Calculations on the (010) surface of TiV2WN2 (space group Imm2) (8.4 Å film) with DFT-r2SCAN yield a work function of 3.8 eV.

With DFT-PBEsol, we obtain for BiO6SbSr2 (space group R3) a total (electronic + ionic) dielectric constant of 18.

With DFT-r2SCAN, we obtain for Li2O4SiSr (space group I-42m) an a-axis length of 5.170 angstrom and a unit-cell edge length c of 6.666 angstrom.

With r2SCAN+D3(BJ)-ATM, we obtain for the (11-20) surface of K2Na2HgAs2 (space group R-3m) (5.3 Å film) an E_vac − E_CBM of 1.9 eV.

With DFT-HSE06, we obtain for As4CdGa2Si (space group I-42m) a density of 5.144 g cm⁻³, an average distance from each atom to its closest neighbor of 2.419 angstrom, an a-axis length of 5.783 angstrom, a unit-cell edge length c of 11.19 angstrom and a mean Ga–neighbor distance (4 nearest neighbors) of 2.473 angstrom.

With DFT (LDA), we obtain for Pb substituting for Al (site 4 of 5) in La2AgAl7 (space group P4mm) (1 in 28) a N(E) within ~0.4 eV of E_F of 0.422 states/eV per atom.

With DFT (LDA), we obtain for the (10-10) surface of Ti2InN (space group P63/mmc) (13.2 Å film) (remark: doubtful: it includes the strain energy of another functional's geometry) a surface energy σ of 2.5 J m-2.

With DFT-PBEsol, we obtain for the (100) facet of Y-Hf-Ni compound YHfNi (space group P4/nmm) (thickness t = 13.3 Å) a work function of 3.3 eV.

With HSE06+D3, we obtain for Sb2H8IBr (space group P4mm) a volume per atom of 17 A^3/atom.

Calculations on an ultrathin sheet of CoITe (space group Pmmn) (3L) with DFT (LDA) yield a work function of 5.3 eV.

With SevenNet-l3i5 (machine-learned potential), we obtain for the (010) facet of nickel vanadium selenide NiV2Se4 (space group C2/m) (thickness t = 5.0 Å) a surface energy σ of 0.4 J m-2.

Calculations on Zn_Mg in Mg-In compound MgIn8 (space group I4/mmm) (1 out of 4) with DFT-r2SCAN (remark: doubtful) yield a N(E) within ~0.4 eV of E_F of 0.443 states/eV per atom.

Calculations on Au14CuGe (space group Amm2) with DFT-r2SCAN yield an a-axis length of 9.476 angstrom, a b lattice parameter of 6.099 angstrom and a unit-cell edge length c of 9.554 angstrom.

Calculations on the (100) facet of O4SeSr (space group Cmcm) (thickness t = 11.2 Å) with DFT-HSE06 yield a calculated E_gap of 6.0 eV.

Calculations on neutral Ca_Bi in barium calcium bismuth bromide BaCaBiBr (space group R-3m) (32-atom supercell) with DFT-r2SCAN yield a cell spin magnetic moment of 1 Bohr magnetons and a maximum site-projected spin moment of 0.231 Bohr magnetons.

Calculations on the Mn-Fe-Pt-Ni compound MnFe3PtNi3 (space group Cm) with DFT-PBEsol (remark: not the ground state) yield a magnetic moment of 1.5 Bohr magnetons per atom.

With DFT-HSE06, we obtain for B substituting for Si in ilmenite-type ZnSiO3 (space group R-3) (1 in 8) a calculated largest gap near E_F of 4.740 eV, a calculated occupied-unoccupied gap of 0.000 eV, a cell spin magnetic moment of 1 Bohr magnetons and a maximum site-projected spin moment of 0.232 Bohr magnetons.

Calculations on the U-Ir-Tl-In compound U4Ir4TlIn (space group P4/m) with DFT-HSE06 (remark: doubtful: it includes the strain energy of another functional's geometry) yield a mixing energy relative to U2Ir2In and U2Ir2Tl in the P4/mbm structure of -2.853 meV/atom.

With DFT-PBEsol, we obtain for the (010) facet of Ta-Au compound Ta2Au (space group Fmmm) (thickness t = 10.6 Å) a work function of 4.6 eV.

With r2SCAN-L, we obtain for the Rh-Co-Pt compound RhCo2Pt (space group I-4m2) (remark: doubtful: it includes the strain energy of another functional's geometry) a formation energy of 0.0 eV per atom.

With HSE12s, we obtain for a (100) film of MgLa2P2 (about 12 Å thick (on the ordered crystal's own axes)) a calculated E_gap of 0.0 eV.

With DFT-HSE06, we obtain for Al substituting for Ga in La3Ga (space group P63/mmc) (1 in 6) a N(E) within ~0.4 eV of E_F of 0.824 states/eV per atom.

Calculations on a (110) film of MoIr (about 10 Å thick ({100} on the underlying cubic axes), with Rh for the outermost Ir) with HSEsol yield a calculated E_gap of 0.0 eV.

With DFT-HSE06, we obtain for a (100) film of KLiS (about 13 Å thick, with Rb for the outermost K) an E_vac − E_CBM of 1.2 eV.